Simulation summary

compound & symmetry & system & theory & remark & highest phonon wavenumber at q = 0 (without LO–TO splitting) [cm⁻¹] \\
\hline
Sn$_{2}$In$_{3}$Ag$_{3}$Au$_{4}$ & No. 160 & - & PET-OMat-S (machine-learned potential) & without LO-TO splitting & 138 \\
BiCaK & No. 129 & - & optB88-vdW & without LO-TO splitting & 188 \\
Mg2Hg2S3Te & R3m & - & PET-MAD-S 1.6 (machine-learned potential) & without LO-TO splitting & 366 \\
C$_{28}$H$_{16}$S$_{2}$ & No. 14 & under an applied pressure of 6 GPa & PET-OMAD-S+D3(BJ) (machine-learned potential) & without LO-TO splitting & 3201 \\
InCdRbCl$_{6}$ & No. 149 & - & optPBE-vdW & without LO-TO splitting & 253 \\
BiYSr$_{2}$O$_{2}$Te$_{3}$ & No. 8 & - & SevenNet-l3i5 (machine-learned potential) & without LO-TO splitting & 538 \\
Sn$_{3}$Sr$_{4}$O$_{10}$ & No. 139 & - & DFT (PBEsol) & without LO-TO splitting & 745 \\
ordered NiSi$_{0.5}$Ge$_{0.5}$ & No. 225 & under an applied pressure of 12 GPa & DFT (r2SCAN) & without LO-TO splitting & 264 \\
Ag$_{2}$POF$_{5}$ & No. 44 & - & DFT (PBEsol) & without LO-TO splitting & 908 \\
SnRhTe & No. 14 & - & PET-OMat-S (machine-learned potential) & without LO-TO splitting & 221 \\
Al$_{2}$In$_{4}$N$_{3}$P$_{3}$ & No. 156 & - & PET-OMat-S (machine-learned potential) & without LO-TO splitting & 704 \\
NaRb$_{2}$SbO$_{4}$ & No. 82 & - & DFT (PBEsol) & without LO-TO splitting & 712 \\
Ta$_{2}$Pd$_{3}$S$_{8}$ & No. 164 & - & rVV10 & without LO-TO splitting & 461 \\
IrSr$_{2}$Ge & No. 160 & - & DFT (PBEsol) & without LO-TO splitting & 225 \\
Al$_{6}$CuNi$_{2}$ & No. 71 & - & MACE-MPA-0 (machine-learned potential) & without LO-TO splitting & 300 \\
C$_{5}$H$_{6}$O$_{2}$ & No. 14 & under an applied pressure of 4.5 GPa & rVV10 & without LO-TO splitting & 3183 \\
LiNaTa2O6 & Amm2 & - & SevenNet-0 (machine-learned potential) & without LO-TO splitting & 869 \\
LiSb$_{3}$O$_{4}$Br$_{2}$ & No. 38 & - & DFT (PBEsol) & without LO-TO splitting & 537 \\
Mo$_{3}$NbHf$_{2}$ & No. 166 & - & hybrid DFT (HSE06) & without LO-TO splitting & 326 \\
InAu$_{5}$Co$_{4}$ & No. 123 & - & DFT (PBEsol) & without LO-TO splitting & 211 \\
TiV3In2B2 & P3m1 & - & SevenNet-0 (machine-learned potential) & without LO-TO splitting & 635 \\
C$_{9}$Cl$_{5}$N & No. 2 & - & rVV10 & without LO-TO splitting & 2204 \\
Sn$_{6}$Ba & No. 63 & - & PET-OMAD-S (machine-learned potential) & without LO-TO splitting & 168 \\
Zr3Co2Ga3 & P-62m & - & PET-OMat-S (machine-learned potential) & without LO-TO splitting & 216 \\